Calculated properties

When a (110)-oriented Rh3PtAl4 surface (space group P4/mmm) (10.4 Å film) is calculated with HSE06, the density of states N(E) averaged over approximately EF ± 0.2 eV is 0.259 states/eV per atom.

When a (110)-oriented film of Sr4Mg3Ag (about 11 Å thick (on the ordered crystal's own axes), with Ca for the outermost Sr) is calculated with PBEsol, the density of states N(E) averaged over approximately EF ± 0.2 eV is 0.913 states/eV per atom.

When a (110)-oriented film of FeIr4Zn (about 8 Å thick) is calculated with r²SCAN (remark: not the ground state), the density of states N(E) averaged over approximately EF ± 0.2 eV is 0.997 states/eV per atom, the degree of spin polarisation around EF is 0.79 % and the max. atomic spin moment ms is 3.341 Bohr magnetons.

When the (11-20) surface of TiSe (space group P-6m2) (8.4 Å film) is calculated with r2SCAN-L, the density of states N(E) averaged over approximately EF ± 0.2 eV is 0.689 states/eV per atom.

When the (11-20) surface of Ta2N (space group P-31m) (7.9 Å film) is calculated with r2SCAN+SOC, the density of states N(E) averaged over approximately EF ± 0.2 eV is 0.531 states/eV per atom.

When a (0001)-oriented Fe surface (space group R-3m) (3.9 Å film) is calculated with BEEF-vdW, the density of states N(E) averaged over approximately EF ± 0.2 eV is 2.197 states/eV per atom.

We ran r²SCAN on a (101)-oriented PtAuSn4 surface (space group P4/mmm) (15.2 Å film) (remark: doubtful) and found that its density of states N(E) averaged over approximately EF ± 0.2 eV is 0.422 states/eV per atom.

We ran HSE06 on the (11-20) surface of TiWN2 (space group P3m1) (7.6 Å film) and found that its density of states N(E) averaged over approximately EF ± 0.2 eV is 0.279 states/eV per atom.

When Co2BiO6 (space group P-31m) is calculated with HSE06, the density of states N(E) averaged over approximately EF ± 0.2 eV is 0.226 states/eV per atom, the degree of spin polarisation around EF is -93.24 % and the max. atomic spin moment ms is 0.308 Bohr magnetons.

When a (10-10)-oriented Ti2FeAl3 surface (space group P6_3/mmc) (8.7 Å film) is calculated with r²SCAN, the density of states N(E) averaged over approximately EF ± 0.2 eV is 0.692 states/eV per atom, the degree of spin polarisation around EF is -6.02 % and the max. atomic spin moment ms is 1.761 Bohr magnetons.

We ran BEEF-vdW on the (10-10) surface of Mg3RhCu2 (space group P-3m1) (7.6 Å film) and found that its density of states N(E) averaged over approximately EF ± 0.2 eV is 0.376 states/eV per atom.

We ran r²SCAN on a (100)-oriented Ti6CN3 surface (space group P2_1/m) (8.0 Å film) and found that its density of states N(E) averaged over approximately EF ± 0.2 eV is 0.495 states/eV per atom.